Computed values

1. Cu₄Ge₂Zr₃ in #189: r2SCAN Zr 4d PDOS at EF (states/eV/Zr atom) 0.73, Cu 3d PDOS at EF (states/eV/Cu atom) 0.10, Ge 4s PDOS at EF (states/eV/Ge atom) 0.007, Ge 4p PDOS at EF (states/eV/Ge atom) 0.11
2. Ba₃Pt₃Zn in #63: r2SCAN Ba 5d PDOS at EF (states/eV/Ba atom) 0.64, Pt 5d PDOS at EF (states/eV/Pt atom) 0.22, Zn 3d PDOS at EF (states/eV/Zn atom) 0.008
3. PaRb₂ScSe₄ in #10: r2SCAN+rVV10 Sc 3d PDOS at EF (states/eV/Sc atom) 0.80, Pa 6d PDOS at EF (states/eV/Pa atom) 0.40, Pa 5f PDOS at EF (states/eV/Pa atom) 1.45, Se 4p PDOS at EF (states/eV/Se atom) 0.039
4. Ni₇PtSi₈ in #2: r2SCAN Ni 3d PDOS at EF (states/eV/Ni atom) 0.28, Pt 5d PDOS at EF (states/eV/Pt atom) 0.14, Si 3p PDOS at EF (states/eV/Si atom) 0.19
5. As₃La₆P₂Te in #12: r2SCAN+rVV10 La 5d PDOS at EF (states/eV/La atom) 0.31, La 4f PDOS at EF (states/eV/La atom) 0.036, As 4s PDOS at EF (states/eV/As atom) 0.001, As 4p PDOS at EF (states/eV/As atom) 0.052, P 3p PDOS at EF (states/eV/P atom) 0.049, Te 5s PDOS at EF (states/eV/Te atom) 0.001
6. Ba₂CuGa₃ in #25: r2SCAN Ba 5d PDOS at EF (states/eV/Ba atom) 0.45, Cu 3d PDOS at EF (states/eV/Cu atom) 0.090, Ga 4s PDOS at EF (states/eV/Ga atom) 0.032, Ga 4p PDOS at EF (states/eV/Ga atom) 0.56
7. YbPtGe2 in Immm: r2SCAN Yb 5d PDOS at EF (states/eV/Yb atom) 0.29, Yb 4f PDOS at EF (states/eV/Yb atom) 1.05, Pt 5d PDOS at EF (states/eV/Pt atom) 0.19, Ge 4s PDOS at EF (states/eV/Ge atom) 0.025, Ge 4p PDOS at EF (states/eV/Ge atom) 0.23
8. Ba₃CaSr₆ in #11: r2SCAN Ba 5d PDOS at EF (states/eV/Ba atom) 0.41, Sr 4d PDOS at EF (states/eV/Sr atom) 0.38, Ca 3d PDOS at EF (states/eV/Ca atom) 0.29
9. SrPt2In in R-3m: r2SCAN Sr 4d PDOS at EF (states/eV/Sr atom) 0.23, Pt 5d PDOS at EF (states/eV/Pt atom) 0.23, In 5s PDOS at EF (states/eV/In atom) 0.062, In 5p PDOS at EF (states/eV/In atom) 0.39
10. Nb14RhIr in Cmmm: r2SCAN Nb 4d PDOS at EF (states/eV/Nb atom) 0.77, Rh 4d PDOS at EF (states/eV/Rh atom) 0.43, Ir 5d PDOS at EF (states/eV/Ir atom) 0.39
11. Al₃Pt₄Ti in #51: r2SCAN Ti 3d PDOS at EF (states/eV/Ti atom) 1.08, Pt 5d PDOS at EF (states/eV/Pt atom) 0.29, Al 3p PDOS at EF (states/eV/Al atom) 0.24
12. Ir₄PdTi₅ in #123: r2SCAN Ti 3d PDOS at EF (states/eV/Ti atom) 1.12, Ir 5d PDOS at EF (states/eV/Ir atom) 0.35, Pd 4d PDOS at EF (states/eV/Pd atom) 0.33
13. As₂PdRuSr in #119: r2SCAN Sr 4d PDOS at EF (states/eV/Sr atom) 0.46, Ru 4d PDOS at EF (states/eV/Ru atom) 1.35, Pd 4d PDOS at EF (states/eV/Pd atom) 0.49, As 4s PDOS at EF (states/eV/As atom) 0.031, As 4p PDOS at EF (states/eV/As atom) 0.43
14. B₄Ru₃Sc in #63: r2SCAN Sc 3d PDOS at EF (states/eV/Sc atom) 0.17, Ru 4d PDOS at EF (states/eV/Ru atom) 0.62, B 2p PDOS at EF (states/eV/B atom) 0.089
15. Rh₂SrZn₅ in #71: r2SCAN Sr 4d PDOS at EF (states/eV/Sr atom) 0.49, Rh 4d PDOS at EF (states/eV/Rh atom) 0.38, Zn 3d PDOS at EF (states/eV/Zn atom) 0.008
16. Ag₅Mg₄Sc in #123: r2SCAN Sc 3d PDOS at EF (states/eV/Sc atom) 1.05, Ag 4d PDOS at EF (states/eV/Ag atom) 0.035